First-principles data

With LAK, we obtain for PbSe2 in No. 140 a volume of 29 Å^3/atom.